{"formula": "fluorite PtAl2(110) with a flat, clean surface", "case": "simulation cell covering 148 Å² of surface", "xc": "r2SCAN + Boltzmann transport", "remark": "this method missed its lab check on pure metals", "drift-momentum loss fraction 1 − p on electron scattering (specular = 0)": 0.364, "⟨Δρ·d⟩ per surface, average over current directions, thick film [μΩ cm nm]": 5.30, "dρ/d(1/t) per surface in the thick-film limit, J ∥ [1-10] [μΩ cm nm]": 4.21, "dρ/d(1/t) per surface in the thick-film limit, J ∥ [001] [μΩ cm nm]": 6.38, "degree of diffuse electron scattering 1 - p without relaxation (0 when purely specular)": 0.285, "(ρ − ρ_bulk)·d per surface of a thick film in the fully diffuse limit [μΩ cm nm]": 14.54}